DFT results

With r²SCAN on r²SCAN+rVV10 geometries, we obtain for an I atom (bonded to Si; one of 2 alike) of intact adsorbed SiI4 on pristine RuAl (110) facet (at a coverage of 1.00/nm²) (remark: at best metastable, as a reacted form is lower; a charge-transfer final state, so the main line may lie higher) a final-state Bader charge of I, including the core-hole charge of 0.03 e and a core-hole-induced increase in the adsorbate's Bader electron count (overestimates CT) of 0.68.